Computed values

formula, space group, theory, largest persistent d-electron local moment in the paramagnet [Bohr magnetons], largest instantaneous d-shell magnetic moment [Bohr magnetons], mass enhancement factor
ZrTiCGe, P6̄m2, PBEsol+DMFT, 0.055, 1.547, 1.049
GaCoFeHf, F4̄3m, PBEsol+DMFT, 0.149, 1.657, 1.461